| formula | case | method | remark | p-type Schottky barrier height (Fermi level to oxide VBM) [eV] |
|---|---|---|---|---|
| a stack of amorphous HfO2 between Pt(111) electrodes | interface 1 | r2SCAN | one small model of the interface; the same calculation in HSE06 failed its lab check on electron barriers | 1.75 |
| stack of monoclinic HfO2(001) between Ti3AlC(001) electrodes | interface index 2 | LAK | one small model of the interface; the same calculation in HSE06 failed its lab check on electron barriers | 4.10 |
| amorphous ZrO2 layer between Pt(111) electrodes | interface index 2 | PBEsol | one small model of the interface; the same calculation in HSE06 failed its lab check on electron barriers | 1.21 |
| stack of orthorhombic Hf0.5Zr0.5O2 between TiN(111) electrodes | interface index 2 | r2SCAN | one small model of the interface; the same calculation in HSE06 failed its lab check on electron barriers | 3.90 |
| amorphous Al2O3 layer between TaN(001) electrodes | interface index 2 | PBEsol | one small model of the interface; the same calculation in HSE06 failed its lab check on electron barriers | 3.31 |
| amorphous Al2O3 sandwiched between Mo(110) electrodes, with extra oxygen at an areal density of 6.2 atoms/nm² | interface index 2 | LAK | one small model of the interface; the same calculation in HSE06 failed its lab check on electron barriers | 3.04 |
| amorphous SiO2 sandwiched between Ru(0001) electrodes, with extra oxygen at an areal density of 1.1 atoms/nm² | interface index 1 | PBEsol | one small model of the interface; the same calculation in HSE06 failed its lab check on electron barriers | 2.84 |
| a stack of amorphous ZrO2 between TiN(001) electrodes with 5.2 more O per nm² | interface 1 | PBEsol | one small model of the interface; the same calculation in HSE06 failed its lab check on electron barriers | 1.93 |